At the r2SCAN + Landauer transport level, the Σ3 (112) symmetric tilt grain boundary about the [1-10] axis in CsCl-type NiAl, with an interstitial N (with 1.24 solute atoms per square nanometre) (remark: this method missed its lab check on pure metals' clean boundaries) shows a specific resistance added to the clean boundary's of 0.188 fΩ m², a specific resistance of 0.478 fΩ m², a mean electron reflection probability of 33.3 % and a Landauer conductance per area of 0.6979 ×10¹⁵ S/m². According to LAK + Landauer transport, interstitial C at the Σ9 (221)[1-10] symmetric tilt grain boundary in fluorite CoSi2 (with 0.79 solute atoms per square nanometre) (remark: the same calculation in r2SCAN missed its lab check on pure metals' clean boundaries; may not be converged) has a specific resistance added to the clean boundary's of -0.17 fΩ m², a specific resistance of 1.89 fΩ m², a mean electron reflection probability of 60.3 % and a Landauer conductance per area of 0.3198 ×10¹⁵ S/m². At the PBEsol + Landauer transport level, Ta guest atoms at the symmetric (20-21)[1-210] tilt boundary of hcp Ru (occupying Ru lattice sites, 4.18 solutes per nm²) (remark: the same calculation in r2SCAN missed its lab check on pure metals' clean boundaries; may not be converged) shows a specific resistance added to the clean boundary's of 0.119 fΩ m², a specific resistance of 0.591 fΩ m², a mean electron reflection probability of 46.9 % and a Landauer conductance per area of 0.7939 ×10¹⁵ S/m². At the PBEsol + Landauer transport level, Ta-decorated Σ3 (111)[1-10] STGB of BCC Mo (occupying Mo lattice sites, 5.82 solutes per nm²) (remark: the same calculation in r2SCAN missed its lab check on pure metals' clean boundaries; the solute hardly binds there; the solute's site lies off the boundary plane; the functionals differ widely on the added resistance; may not be converged) shows a specific resistance added to the clean boundary's of 0.035 fΩ m², a specific resistance of 0.808 fΩ m², a mean electron reflection probability of 50.2 % and a Landauer conductance per area of 0.6219 ×10¹⁵ S/m². At the LAK + Landauer transport level, F segregated at the fcc Cu Σ5 (210)[001] symmetric tilt GB (occupying Cu lattice sites, 3.5 solutes per nm²) (remark: the same calculation in r2SCAN missed its lab check on pure metals' clean boundaries) shows a specific resistance added to the clean boundary's of 0.428 fΩ m², a specific resistance of 0.574 fΩ m², a mean electron reflection probability of 39.9 % and a Landauer conductance per area of 0.6941 ×10¹⁵ S/m². At the PBEsol + Landauer transport level, the P impurity in a Σ5(001) twist boundary of FCC Rh (interstitial site, solute coverage 2.77 atoms/nm²) (remark: the same calculation in r2SCAN missed its lab check on pure metals' clean boundaries; the solute changed the boundary's structure; the functionals differ widely on the added resistance; may not be converged) shows a specific resistance added to the clean boundary's of 0.032 fΩ m², a specific resistance of 0.454 fΩ m², a mean electron reflection probability of 51.7 % and a Landauer conductance per area of 1.140 ×10¹⁵ S/m². According to PBEsol + SOC + Landauer transport, C at the Σ7 (321)[-111] symmetric tilt grain boundary in fcc Ir (interstitial, 1.21 solute atoms per nm²) (remark: the same calculation in r2SCAN missed its lab check on pure metals' clean boundaries; may not be converged) has a specific resistance added to the clean boundary's of -0.045 fΩ m², a specific resistance of 0.698 fΩ m², a mean electron reflection probability of 57.2 % and a Landauer conductance per area of 0.8189 ×10¹⁵ S/m². At the PBEsol + Landauer transport level, N incorporated interstitially at a (101) twin boundary (TB) in MnP-type NiSi (with 0.99 solute atoms per square nanometre) (remark: the same calculation in r2SCAN missed its lab check on pure metals' clean boundaries; a lower structure may exist; may not be converged) shows a specific resistance added to the clean boundary's of 0.56 fΩ m², a specific resistance of 2.16 fΩ m², a mean electron reflection probability of 57.7 % and a Landauer conductance per area of 0.2671 ×10¹⁵ S/m².